Relaxed structures from a DFT study of Fe on Si's site at the C core of the basal 90° Shockley partial in SiC (P63mc)

They can include metastable forms and reference structures, such as a clean host or a free molecule. Learned potentials proposed many of the starting structures, and made any amorphous part.

The defect in the dipole's cell (C448FeSi447, charge -2, net moment 4 μB), relaxed in r2SCAN:
896
Lattice="19.5527 -20.1928 -1.5565 17.7566 20.1928 1.5522 0 0 12.3107" pbc="T T T"
C 8.885 -5.508 -0.066
C 17.58 -17.965 -0.017
Si 19.376 -17.345 -0.013
C 19.458 -15.45 -0.013
Si 15.942 -14.795 -0.013
Si 21.251 -14.829 -0.015
C 15.971 -12.905 -0.012
C 21.285 -12.922 -0.015
Si 14.207 -12.273 -0.012
Si 19.516 -12.29 -0.013
Si 24.856 -12.312 -0.019
C 14.204 -10.401 -0.013
C 19.521 -10.396 -0.012
C 24.865 -10.395 -0.014
Si 12.427 -9.787 -0.015
Si 17.742 -9.765 -0.011
Si 23.085 -9.757 -0.012
Si 28.433 -9.759 -0.015
C 12.409 -7.915 -0.02
C 17.719 -7.872 -0.01
C 23.074 -7.844 -0.009
C 28.441 -7.827 -0.008
Si 8.88 -7.35 -0.037
Si 14.166 -7.278 -0.012
Si 19.487 -7.241 -0.009
Si 24.857 -7.199 -0.008
Si 30.234 -7.204 -0.016
C 14.125 -5.403 -0.008
C 19.434 -5.351 -0.007
C 24.827 -5.285 -0.003
C 30.259 -5.285 -0.021
Si 10.636 -4.881 -0.02
Si 5.405 -4.82 -0.023
Si 15.867 -4.744 -0.005
Si 21.198 -4.707 -0.008
Si 32.08 -4.688 -0.012
Si 26.617 -4.618 0.031
C 10.645 -3.062 -0.004
C 5.477 -2.953 -0.016
C 15.769 -2.855 0.003
C 21.084 -2.811 -0.01
C 32.161 -2.782 -0.018
Si 3.792 -2.238 0.007
Si 13.977 -2.246 0.005
Si 19.262 -2.197 -0.004
Si 24.64 -2.116 0.013
Si 30.374 -2.106 -0.03
C 13.79 -0.359 0.036
C 19.057 -0.313 -0.001
C 36.009 -0.304 -0.009
C 26.562 -2.683 0.092
C 4.04 -0.352 0.075
Si 5.966 0.221 0.071
Si 11.985 0.238 0.088
Si 27.17 0.537 0.371
Si 9.409 0.202 1.204
C 8.068 -3.035 1.365
Si 25.079 0.533 1.404
C 8.978 2.105 1.431
C 20.232 -17.98 1.529
C 22.123 -15.467 1.526
C 16.808 -15.432 1.525
Si 23.928 -14.859 1.517
Si 18.589 -14.81 1.525
C 13.327 -12.883 1.527
C 18.624 -12.912 1.526
C 23.955 -12.94 1.521
Si 16.859 -12.281 1.526
Si 22.182 -12.299 1.524
C 11.549 -10.411 1.526
C 16.859 -10.398 1.526
C 22.191 -10.395 1.527
C 27.541 -10.403 1.524
Si 9.772 -9.806 1.523
Si 15.083 -9.774 1.526
Si 20.409 -9.763 1.528
Si 25.761 -9.755 1.525
C 9.763 -7.945 1.51
C 15.061 -7.892 1.526
C 20.39 -7.862 1.53
C 25.761 -7.83 1.53
Si 11.525 -7.32 1.525
Si 16.821 -7.254 1.529
Si 22.166 -7.226 1.53
Si 27.548 -7.187 1.535
C 6.254 -5.468 1.514
C 11.505 -5.465 1.53
C 16.769 -5.37 1.533
C 22.117 -5.33 1.532
C 27.555 -5.265 1.547
Si 8.026 -4.874 1.454
Si 13.234 -4.78 1.53
Si 18.522 -4.725 1.533
Si 23.89 -4.676 1.534
Si 29.383 -4.654 1.532
C 2.88 -2.877 1.537
C 13.165 -2.893 1.546
C 18.411 -2.833 1.536
C 23.774 -2.781 1.537
C 29.453 -2.757 1.532
Si 6.371 -2.362 1.513
Si 11.387 -2.297 1.525
Si 16.605 -2.214 1.544
Si 21.936 -2.176 1.534
Si 33.116 -2.172 1.525
C 1.335 -0.318 1.55
C 21.693 -0.293 1.532
C 33.358 -0.28 1.498
Si 19.892 0.327 1.543
Si 35.162 0.336 1.52
Si 29.926 0.395 1.523
C 3.358 2.192 1.546
C 19.727 2.22 1.544
Si 5.201 2.783 1.526
Si 10.754 2.758 1.522
Si 21.469 2.863 1.541
Si 31.86 2.894 1.542
C 5.255 4.695 1.532
C 10.695 4.669 1.536
C 16.074 4.715 1.546
C 21.398 4.747 1.546
C 31.922 4.78 1.542
Si 7.065 5.311 1.508
Si 12.472 5.319 1.542
Si 17.84 5.355 1.545
Si 28.428 5.458 1.548
C 7.078 7.24 1.531
C 12.448 7.234 1.542
C 17.801 7.25 1.544
C 23.12 7.279 1.547
C 28.427 7.321 1.542
Si 10.656 7.858 1.54
Si 16.015 7.871 1.544
Si 21.342 7.885 1.544
Si 26.651 7.915 1.547
C 10.66 9.78 1.544
C 16.008 9.767 1.545
C 21.328 9.761 1.542
C 26.644 9.773 1.537
Si 14.23 10.406 1.545
Si 19.558 10.394 1.543
Si 24.867 10.382 1.538
C 24.864 12.244 1.533
C 14.251 12.312 1.547
C 19.569 12.282 1.543
Si 16.04 12.931 1.546
Si 21.346 12.896 1.539
C 16.094 14.824 1.547
C 21.383 14.77 1.54
Si 17.892 15.45 1.546
Si 16.257 17.995 1.549
Si 27.66 -2.092 1.608
C 11.177 -0.41 1.622
C 16.397 -0.33 1.563
Si 3.152 0.297 1.559
Si 14.571 0.289 1.588
C 14.39 2.184 1.558
C 30.084 2.289 1.557
C 24.912 2.385 1.552
Si 16.155 2.823 1.551
Si 26.664 2.99 1.602
C 26.667 4.845 1.573
Si 23.148 5.402 1.551
C 18.001 17.344 1.551
C 6.747 -0.529 1.742
C 28.155 -0.239 1.738
C 8.276 -0.528 2.472
Si 8.801 -2.353 2.904
Si 8.881 -7.338 3.044
C 8.875 -5.483 3.019
Si 10.612 -4.825 3.049
Si 24.681 -2.12 3.045
C 24.41 -0.238 3.002
C 30.818 -0.248 3.014
Si 7.952 2.718 2.965
C 7.957 4.649 3.03
C 17.575 -17.964 3.063
Si 19.373 -17.343 3.066
C 19.455 -15.448 3.065
Si 15.953 -14.782 3.065
Si 21.248 -14.827 3.064
C 15.978 -12.897 3.066
C 21.284 -12.921 3.063
Si 14.21 -12.276 3.067
Si 19.514 -12.29 3.065
Si 24.858 -12.316 3.058
C 14.206 -10.404 3.066
C 19.52 -10.396 3.067
C 24.867 -10.398 3.064
Si 12.431 -9.792 3.064
Si 17.741 -9.766 3.067
Si 23.085 -9.758 3.066
Si 28.433 -9.758 3.065
C 12.416 -7.926 3.06
C 17.718 -7.874 3.068
C 23.075 -7.845 3.068
C 28.441 -7.827 3.074
Si 14.169 -7.279 3.064
Si 19.486 -7.242 3.069
Si 24.858 -7.2 3.069
Si 30.234 -7.204 3.076
C 14.13 -5.405 3.066
C 19.432 -5.352 3.072
C 24.83 -5.288 3.07
C 30.261 -5.286 3.084
Si 5.409 -4.82 3.059
Si 15.868 -4.743 3.072
Si 21.196 -4.708 3.071
Si 32.087 -4.695 3.073
Si 26.62 -4.62 3.076
C 5.491 -2.947 3.064
C 10.572 -2.935 3.058
C 15.77 -2.852 3.081
C 21.078 -2.816 3.072
C 32.18 -2.8 3.077
C 26.57 -2.687 3.079
Si 3.784 -2.251 3.072
Si 13.974 -2.242 3.089
Si 19.259 -2.199 3.076
Si 30.412 -2.11 3.069
C 3.968 -0.354 3.102
C 13.716 -0.361 3.149
C 19.048 -0.315 3.076
C 35.993 -0.302 3.072
Si 5.771 0.233 3.125
Si 0.501 0.32 3.088
Si 17.246 0.311 3.091
Si 22.553 0.359 3.051
Si 32.564 0.361 3.05
C 6.073 2.129 3.06
C 11.672 2.127 3.097
C 17.075 2.205 3.087
C 22.356 2.245 3.083
C 32.711 2.256 3.075
C 27.528 2.376 3.148
Si 2.496 2.825 3.086
Si 13.454 2.784 3.096
Si 18.825 2.842 3.082
Si 24.071 2.928 3.102
Si 34.489 2.87 3.074
Si 29.278 2.999 3.092
C 13.382 4.687 3.085
C 18.744 4.73 3.083
C 24.032 4.798 3.101
C 29.302 4.85 3.082
Si 9.761 5.279 3.067
Si 15.158 5.336 3.085
Si 20.502 5.372 3.083
Si 25.784 5.443 3.107
Si 31.072 5.437 3.081
C 9.76 7.215 3.077
C 15.125 7.241 3.083
C 20.465 7.26 3.083
C 25.771 7.308 3.09
Si 7.979 7.864 3.071
Si 13.334 7.862 3.083
Si 18.684 7.877 3.082
Si 23.994 7.902 3.085
Si 29.311 7.92 3.081
C 13.333 9.771 3.084
C 18.672 9.763 3.082
C 23.983 9.765 3.079
Si 11.553 10.422 3.083
Si 16.899 10.4 3.083
Si 22.211 10.388 3.08
C 11.568 12.348 3.086
C 16.917 12.297 3.084
C 22.215 12.264 3.078
Si 18.699 12.918 3.082
Si 23.99 12.865 3.072
Si 13.366 12.953 3.084
C 18.75 14.805 3.084
C 13.409 14.854 3.084
Si 20.538 15.426 3.08
Si 15.221 15.468 3.085
C 15.324 17.366 3.085
Si 18.91 17.979 3.091
Si 11.835 0.225 3.2
Si 27.876 0.564 3.444
Si 8.337 0.21 4.283
C 8.055 -3.008 4.497
Si 29.97 0.54 4.472
C 8.796 2.086 4.503
C 20.232 -17.979 4.603
C 22.123 -15.466 4.601
C 16.806 -15.434 4.605
Si 23.928 -14.858 4.597
Si 18.589 -14.812 4.605
C 13.324 -12.89 4.606
C 18.624 -12.913 4.605
C 23.955 -12.94 4.597
Si 16.859 -12.281 4.606
Si 22.182 -12.3 4.602
C 11.55 -10.412 4.603
C 16.859 -10.397 4.606
C 22.191 -10.395 4.604
C 27.54 -10.405 4.6
Si 9.773 -9.808 4.597
Si 15.083 -9.772 4.605
Si 20.41 -9.762 4.605
Si 25.761 -9.755 4.603
C 9.765 -7.949 4.582
C 15.06 -7.89 4.605
C 20.392 -7.86 4.607
C 25.76 -7.828 4.608
Si 11.524 -7.317 4.59
Si 16.82 -7.254 4.607
Si 22.168 -7.224 4.608
Si 27.543 -7.178 4.613
C 6.255 -5.472 4.591
C 11.503 -5.456 4.583
C 16.769 -5.37 4.611
C 22.124 -5.325 4.609
C 27.533 -5.242 4.626
Si 8.018 -4.864 4.556
Si 13.241 -4.793 4.605
Si 18.522 -4.725 4.612
Si 23.901 -4.669 4.607
Si 29.337 -4.603 4.609
C 2.88 -2.871 4.611
C 13.178 -2.916 4.616
C 18.409 -2.834 4.616
C 23.808 -2.766 4.6
C 29.335 -2.628 4.605
Si 11.406 -2.358 4.628
Si 6.372 -2.303 4.6
Si 16.606 -2.215 4.621
Si 21.947 -2.173 4.604
Si 33.127 -2.173 4.607
C 1.35 -0.319 4.632
C 16.41 -0.33 4.631
C 21.694 -0.294 4.582
C 33.357 -0.281 4.605
Si 19.891 0.327 4.605
Si 35.158 0.337 4.615
Si 25.119 0.386 4.601
C 3.368 2.186 4.628
C 14.404 2.184 4.63
C 19.723 2.219 4.619
C 24.959 2.283 4.633
C 30.142 2.391 4.621
Si 10.681 2.682 4.605
Si 5.211 2.774 4.622
Si 16.162 2.825 4.625
Si 21.463 2.863 4.619
Si 31.894 2.937 4.616
C 10.657 4.624 4.615
C 5.259 4.686 4.613
C 16.076 4.716 4.622
C 21.396 4.748 4.622
C 26.664 4.832 4.649
C 31.942 4.809 4.618
Si 7.069 5.292 4.59
Si 12.452 5.295 4.62
Si 17.841 5.356 4.622
Si 23.142 5.414 4.627
Si 28.428 5.447 4.631
C 7.082 7.226 4.606
C 12.438 7.22 4.62
C 17.802 7.251 4.621
C 23.116 7.287 4.624
C 28.427 7.314 4.623
Si 10.652 7.855 4.617
Si 16.015 7.871 4.621
Si 21.34 7.888 4.622
Si 26.652 7.913 4.626
C 10.659 9.778 4.62
C 16.008 9.766 4.621
C 21.327 9.763 4.619
C 26.644 9.77 4.615
Si 14.23 10.406 4.621
Si 19.557 10.395 4.62
Si 24.869 10.382 4.616
C 24.867 12.247 4.61
C 14.25 12.314 4.623
C 19.569 12.283 4.62
Si 16.04 12.931 4.622
Si 21.346 12.896 4.618
C 16.092 14.825 4.623
C 21.386 14.773 4.617
Si 17.89 15.451 4.623
C 17.996 17.347 4.627
Si 16.251 17.995 4.626
Si 27.379 -2.064 4.674
C 6.585 -0.408 4.672
Si 3.175 0.293 4.656
Si 14.596 0.289 4.651
Si 26.67 2.972 4.676
C 11.038 -0.528 4.832
C 26.894 -0.233 4.799
C 9.498 -0.548 5.487
Si 8.961 -2.372 5.983
C 17.58 -17.965 6.139
Si 19.377 -17.345 6.144
C 19.458 -15.45 6.143
Si 15.942 -14.795 6.143
Si 21.251 -14.829 6.143
C 15.971 -12.905 6.143
C 21.286 -12.923 6.142
Si 14.207 -12.273 6.143
Si 19.516 -12.29 6.143
Si 24.857 -12.313 6.136
C 14.204 -10.401 6.143
C 19.521 -10.396 6.144
C 24.865 -10.396 6.141
Si 12.427 -9.787 6.142
Si 17.743 -9.765 6.144
Si 23.085 -9.757 6.143
Si 28.433 -9.76 6.141
C 12.409 -7.915 6.137
C 17.719 -7.872 6.146
C 23.075 -7.844 6.146
C 28.441 -7.827 6.147
Si 8.881 -7.353 6.119
Si 14.166 -7.278 6.144
Si 19.488 -7.241 6.147
Si 24.857 -7.199 6.147
Si 30.234 -7.204 6.138
C 8.887 -5.511 6.09
C 14.125 -5.403 6.149
C 19.434 -5.351 6.149
C 30.259 -5.286 6.134
Si 10.636 -4.878 6.138
Si 5.403 -4.822 6.126
Si 21.198 -4.707 6.148
Si 32.08 -4.688 6.143
C 10.646 -3.049 6.15
C 5.471 -2.949 6.115
C 21.084 -2.811 6.146
C 32.161 -2.782 6.137
Si 30.374 -2.106 6.126
C 24.233 -0.262 6.105
C 36.006 -0.304 6.146
C 30.64 -0.215 6.079
Si 22.489 0.349 6.131
Si 32.497 0.372 6.123
C 11.694 2.126 6.148
Si 7.957 2.717 6.096
C 7.959 4.649 6.127
Si 7.979 7.862 6.148
Si 23.991 12.863 6.149
C 24.827 -5.285 6.153
Si 15.867 -4.745 6.151
Si 26.617 -4.618 6.187
C 15.769 -2.855 6.16
C 26.562 -2.683 6.247
Si 3.782 -2.244 6.155
Si 13.977 -2.249 6.165
Si 19.262 -2.198 6.153
Si 24.64 -2.116 6.168
C 4.033 -0.352 6.206
C 13.782 -0.362 6.191
C 19.057 -0.313 6.156
Si 11.978 0.231 6.238
Si 0.5 0.32 6.162
Si 17.239 0.311 6.172
C 6.099 2.132 6.176
C 17.072 2.205 6.167
C 22.347 2.244 6.153
C 32.699 2.257 6.154
C 27.516 2.353 6.227
Si 2.495 2.827 6.165
Si 13.463 2.794 6.159
Si 18.825 2.84 6.161
Si 24.066 2.932 6.155
Si 29.27 2.947 6.175
Si 34.485 2.867 6.156
C 13.386 4.692 6.159
C 18.744 4.728 6.161
C 24.03 4.8 6.159
C 29.295 4.819 6.168
Si 9.76 5.28 6.151
Si 15.16 5.338 6.159
Si 20.502 5.371 6.161
Si 25.784 5.441 6.181
Si 31.066 5.425 6.159
C 9.761 7.215 6.154
C 15.126 7.242 6.159
C 20.465 7.259 6.16
C 25.77 7.306 6.167
Si 13.334 7.86 6.158
Si 18.684 7.877 6.16
Si 23.994 7.901 6.162
Si 29.311 7.921 6.159
C 13.335 9.769 6.158
C 18.672 9.763 6.159
C 23.983 9.764 6.156
Si 11.556 10.417 6.159
Si 16.899 10.399 6.16
Si 22.211 10.387 6.157
C 11.574 12.336 6.163
C 16.917 12.297 6.161
C 22.216 12.263 6.155
Si 18.699 12.918 6.159
Si 13.369 12.95 6.163
C 13.415 14.85 6.166
C 18.749 14.806 6.16
Si 20.537 15.428 6.158
Si 15.224 15.467 6.164
C 15.33 17.364 6.166
Si 18.909 17.979 6.168
Si 5.91 0.224 6.261
Si 27.17 0.537 6.526
Si 9.376 0.196 7.347
C 8.05 -3.053 7.512
Si 8.019 -4.881 7.61
Si 25.079 0.533 7.56
C 8.98 2.107 7.56
C 20.235 -17.982 7.685
C 22.125 -15.469 7.682
C 16.808 -15.432 7.681
Si 23.932 -14.861 7.677
Si 18.59 -14.81 7.681
C 13.327 -12.883 7.683
C 18.624 -12.913 7.681
C 23.957 -12.941 7.676
Si 16.859 -12.281 7.681
Si 22.184 -12.3 7.68
C 11.549 -10.412 7.681
C 16.86 -10.398 7.682
C 22.191 -10.395 7.682
C 27.541 -10.403 7.679
Si 9.772 -9.806 7.678
Si 15.083 -9.774 7.682
Si 20.41 -9.763 7.683
Si 25.761 -9.755 7.681
C 9.763 -7.946 7.666
C 15.061 -7.892 7.682
C 20.39 -7.862 7.685
C 25.761 -7.829 7.685
Si 11.524 -7.317 7.682
Si 16.821 -7.254 7.685
Si 22.166 -7.226 7.685
Si 27.548 -7.187 7.69
C 6.247 -5.476 7.663
C 11.501 -5.459 7.687
C 16.769 -5.37 7.689
C 22.117 -5.331 7.688
C 27.555 -5.265 7.702
Si 13.231 -4.779 7.688
Si 18.522 -4.725 7.689
Si 23.89 -4.676 7.69
Si 29.383 -4.654 7.688
C 2.88 -2.878 7.689
C 13.158 -2.892 7.702
C 18.409 -2.832 7.692
C 23.774 -2.781 7.692
C 29.453 -2.757 7.688
Si 6.351 -2.377 7.657
Si 11.377 -2.299 7.691
Si 16.602 -2.214 7.701
Si 21.936 -2.175 7.69
Si 33.117 -2.172 7.681
C 1.337 -0.319 7.699
C 16.39 -0.329 7.718
C 21.693 -0.293 7.688
C 33.358 -0.28 7.654
Si 3.157 0.294 7.718
Si 14.56 0.287 7.749
Si 19.892 0.327 7.699
Si 35.163 0.336 7.677
Si 29.926 0.395 7.679
C 3.36 2.189 7.702
C 14.387 2.182 7.71
C 19.727 2.22 7.7
C 30.084 2.288 7.713
C 24.912 2.385 7.708
Si 5.204 2.78 7.707
Si 10.75 2.757 7.679
Si 16.152 2.821 7.704
Si 21.469 2.864 7.697
Si 31.86 2.894 7.698
C 5.256 4.693 7.69
C 10.694 4.668 7.691
C 16.072 4.714 7.699
C 21.398 4.747 7.701
C 26.667 4.845 7.729
C 31.922 4.78 7.697
Si 7.065 5.304 7.67
Si 12.47 5.318 7.7
Si 17.839 5.354 7.699
Si 23.148 5.402 7.707
Si 28.428 5.458 7.703
C 7.079 7.236 7.682
C 12.448 7.233 7.699
C 17.801 7.25 7.698
C 23.12 7.279 7.702
C 28.427 7.32 7.697
Si 10.655 7.856 7.696
Si 16.014 7.87 7.699
Si 21.342 7.885 7.699
Si 26.652 7.915 7.703
C 10.66 9.779 7.697
C 16.008 9.766 7.698
C 21.328 9.76 7.696
C 26.644 9.772 7.693
Si 14.23 10.405 7.698
Si 19.557 10.394 7.698
Si 24.867 10.38 7.693
C 24.865 12.242 7.687
C 14.251 12.312 7.701
C 19.568 12.282 7.698
Si 16.04 12.931 7.7
Si 21.345 12.895 7.695
C 16.093 14.824 7.702
C 21.382 14.77 7.693
Si 17.891 15.449 7.701
C 17.999 17.344 7.705
Si 16.255 17.995 7.704
Si 27.66 -2.092 7.763
C 6.69 -0.547 7.834
C 11.139 -0.415 7.758
Si 26.664 2.99 7.758
C 28.155 -0.239 7.893
C 8.192 -0.551 8.476
Si 8.767 -2.291 9.052
C 17.576 -17.964 9.219
Si 19.374 -17.344 9.221
C 19.455 -15.449 9.22
Si 15.953 -14.782 9.221
Si 21.249 -14.828 9.219
C 15.978 -12.897 9.221
C 21.284 -12.922 9.219
Si 14.21 -12.276 9.223
Si 19.515 -12.29 9.22
Si 24.861 -12.316 9.213
C 14.206 -10.404 9.222
C 19.52 -10.396 9.222
C 24.867 -10.397 9.219
Si 12.43 -9.792 9.219
Si 17.742 -9.766 9.222
Si 23.086 -9.758 9.221
Si 28.433 -9.758 9.22
C 12.415 -7.926 9.214
C 17.718 -7.874 9.224
C 23.075 -7.845 9.224
C 28.441 -7.826 9.23
Si 8.879 -7.337 9.2
Si 14.168 -7.279 9.219
Si 19.487 -7.242 9.224
Si 24.858 -7.2 9.224
Si 30.234 -7.204 9.231
C 8.871 -5.486 9.173
C 14.128 -5.404 9.221
C 19.432 -5.352 9.227
C 24.83 -5.288 9.225
C 30.261 -5.286 9.239
Si 5.404 -4.828 9.211
Si 10.6 -4.812 9.205
Si 15.866 -4.742 9.228
Si 21.196 -4.708 9.226
Si 32.087 -4.695 9.229
Si 26.62 -4.62 9.231
C 5.482 -2.969 9.209
C 10.55 -2.919 9.214
C 15.764 -2.851 9.236
C 21.078 -2.816 9.227
C 32.18 -2.8 9.233
C 26.57 -2.687 9.234
Si 3.788 -2.247 9.227
Si 13.965 -2.239 9.246
Si 19.259 -2.199 9.232
Si 24.681 -2.12 9.2
Si 30.412 -2.111 9.224
C 3.969 -0.356 9.248
C 19.046 -0.315 9.231
C 35.998 -0.302 9.227
C 24.41 -0.238 9.157
C 30.819 -0.248 9.169
Si 0.509 0.318 9.245
Si 17.243 0.312 9.245
Si 22.553 0.359 9.206
Si 32.564 0.361 9.206
C 6.094 2.118 9.223
C 17.073 2.206 9.241
C 22.356 2.245 9.238
C 32.711 2.256 9.23
Si 7.989 2.689 9.162
Si 2.502 2.821 9.246
Si 13.45 2.784 9.25
Si 18.824 2.843 9.237
Si 34.489 2.87 9.23
Si 29.278 2.999 9.248
C 7.962 4.654 9.18
C 13.385 4.69 9.24
C 18.744 4.73 9.237
C 29.302 4.85 9.237
Si 9.764 5.284 9.229
Si 15.159 5.337 9.239
Si 20.501 5.372 9.238
Si 31.072 5.437 9.236
C 9.763 7.221 9.232
C 15.127 7.243 9.238
C 20.465 7.259 9.238
C 25.771 7.308 9.246
Si 7.98 7.862 9.226
Si 13.337 7.868 9.238
Si 18.684 7.877 9.237
Si 23.994 7.901 9.241
Si 29.311 7.92 9.237
C 13.335 9.775 9.237
C 18.672 9.763 9.236
C 23.983 9.764 9.234
Si 11.554 10.423 9.237
Si 16.898 10.399 9.237
Si 22.21 10.386 9.235
C 11.568 12.348 9.24
C 16.917 12.297 9.238
C 22.212 12.261 9.233
Si 18.699 12.917 9.237
Si 23.987 12.862 9.225
Si 13.366 12.953 9.239
C 18.749 14.804 9.238
C 13.41 14.854 9.239
Si 20.538 15.425 9.236
Si 15.222 15.468 9.241
C 15.325 17.366 9.241
Si 18.911 17.979 9.245
C 13.69 -0.36 9.303
Si 5.817 0.203 9.299
C 11.67 2.135 9.25
C 27.528 2.376 9.304
Si 24.071 2.928 9.257
C 24.032 4.798 9.256
Si 25.784 5.443 9.262
Si 11.78 0.23 9.366
Si 27.876 0.564 9.599
Fe 8.417 0.264 10.395
Si 29.97 0.54 10.627
Si 23.931 -14.859 10.747
C 9.763 -7.949 10.738
Si 11.522 -7.316 10.742
C 6.253 -5.471 10.748
C 11.499 -5.456 10.734
Si 8.016 -4.854 10.707
C 8.047 -3.005 10.651
C 21.693 -0.294 10.737
C 8.9 2.239 10.688
Si 7.079 5.288 10.746
C 20.234 -17.98 10.758
C 22.124 -15.467 10.755
C 16.806 -15.434 10.759
Si 18.589 -14.812 10.76
C 13.323 -12.89 10.761
C 18.624 -12.913 10.76
C 23.957 -12.939 10.752
Si 16.859 -12.281 10.761
Si 22.184 -12.3 10.756
C 11.55 -10.412 10.758
C 16.859 -10.397 10.762
C 22.191 -10.395 10.76
C 27.539 -10.403 10.756
Si 9.772 -9.807 10.753
Si 15.083 -9.772 10.76
Si 20.41 -9.762 10.761
Si 25.761 -9.754 10.758
C 15.06 -7.89 10.76
C 20.392 -7.86 10.763
C 25.76 -7.827 10.763
Si 16.82 -7.254 10.762
Si 22.168 -7.224 10.763
Si 27.543 -7.178 10.769
C 16.768 -5.37 10.766
C 22.124 -5.325 10.764
C 27.533 -5.241 10.781
Si 13.236 -4.79 10.76
Si 18.521 -4.725 10.767
Si 23.901 -4.669 10.763
Si 29.338 -4.603 10.764
C 2.887 -2.872 10.771
C 13.172 -2.914 10.771
C 18.408 -2.833 10.77
C 23.808 -2.766 10.755
C 29.335 -2.629 10.76
Si 11.395 -2.353 10.79
Si 6.352 -2.309 10.755
Si 16.604 -2.214 10.775
Si 21.947 -2.173 10.759
Si 33.128 -2.173 10.763
Si 27.379 -2.064 10.829
C 6.51 -0.49 10.826
C 1.358 -0.32 10.791
C 16.405 -0.329 10.783
C 33.359 -0.281 10.76
Si 3.198 0.285 10.813
Si 14.587 0.29 10.801
Si 19.89 0.327 10.759
Si 35.161 0.337 10.77
Si 25.119 0.386 10.756
C 3.377 2.182 10.785
C 14.402 2.186 10.784
C 19.722 2.219 10.774
C 24.959 2.283 10.789
C 30.142 2.391 10.776
Si 10.693 2.737 10.763
Si 5.228 2.761 10.775
Si 16.159 2.825 10.78
Si 21.462 2.864 10.774
Si 31.894 2.937 10.772
Si 26.67 2.972 10.831
C 5.266 4.682 10.768
C 10.692 4.671 10.773
C 16.077 4.717 10.778
C 21.395 4.748 10.777
C 26.664 4.832 10.804
C 31.942 4.809 10.773
Si 12.465 5.318 10.776
Si 17.841 5.356 10.777
Si 23.141 5.414 10.783
Si 28.427 5.447 10.786
C 7.084 7.228 10.761
C 12.449 7.237 10.775
C 17.802 7.251 10.776
C 23.116 7.287 10.779
C 28.427 7.314 10.778
Si 10.657 7.859 10.772
Si 16.016 7.872 10.776
Si 21.34 7.888 10.777
Si 26.652 7.914 10.781
C 10.66 9.781 10.775
C 16.008 9.767 10.776
C 21.326 9.762 10.775
C 26.644 9.77 10.771
Si 14.23 10.408 10.776
Si 19.556 10.394 10.776
Si 24.868 10.383 10.771
C 24.865 12.247 10.765
C 14.25 12.315 10.778
C 19.567 12.281 10.776
Si 16.04 12.932 10.777
Si 21.344 12.894 10.773
C 16.093 14.825 10.779
C 21.381 14.767 10.772
Si 17.892 15.451 10.779
C 18 17.347 10.783
Si 16.254 17.995 10.782
C 11.013 -0.533 11.027
C 26.894 -0.233 10.954
C 9.504 -0.565 11.778
Si 8.963 -2.353 12.126
C 30.641 -0.215 12.234
Si 7.995 2.715 12.225
C 24.233 -0.262 12.26
Si 0.504 0.319 12.317
Si 17.238 0.312 12.324
Si 22.489 0.349 12.286
Si 32.497 0.372 12.278
C 6.122 2.132 12.325
C 11.703 2.138 12.307
C 17.071 2.205 12.322
C 22.347 2.244 12.308
C 32.699 2.257 12.309
Si 2.498 2.825 12.315
Si 13.465 2.799 12.317
Si 18.824 2.84 12.317
Si 24.066 2.932 12.311
Si 29.27 2.947 12.33
Si 34.485 2.867 12.311
C 7.965 4.666 12.296
C 13.393 4.699 12.316
C 18.744 4.728 12.316
C 24.029 4.8 12.315
C 29.295 4.819 12.323
Si 9.766 5.292 12.302
Si 15.163 5.341 12.316
Si 20.501 5.371 12.317
Si 25.784 5.441 12.336
Si 31.065 5.425 12.314
C 9.764 7.226 12.311
C 15.129 7.245 12.315
C 20.465 7.259 12.316
C 25.77 7.306 12.322
Si 7.98 7.864 12.304
Si 13.339 7.867 12.314
Si 18.684 7.877 12.316
Si 23.994 7.901 12.318
Si 29.311 7.921 12.314
C 13.336 9.773 12.316
C 18.672 9.763 12.315
C 23.983 9.764 12.311
Si 11.556 10.418 12.315
Si 16.898 10.4 12.316
Si 22.211 10.388 12.313
C 11.574 12.337 12.319
C 16.917 12.298 12.316
C 22.215 12.263 12.311
Si 18.699 12.918 12.315
Si 23.99 12.866 12.305
Si 13.369 12.951 12.319
C 18.75 14.806 12.316
C 13.416 14.85 12.322
Si 20.54 15.429 12.314
Si 15.225 15.467 12.319
C 15.332 17.364 12.322
Si 18.917 17.98 12.325
C 27.516 2.353 12.382
